| Formula | Symmetry | Theory | Formation energy [eV per atom] |
|---|---|---|---|
| aluminium vanadate (AlVO4) | F-43m | r²SCAN | -2.82 |
| YAgGa | P-6m2 | optB86b-vdW | -0.55 |
| ordered SnS1.5Se0.5 | Pm | rVV10 | -0.44 |
| Nb4VCrMn6 | I4/mmm | MACE-MPA-0 (machine-learned potential) | -0.10 |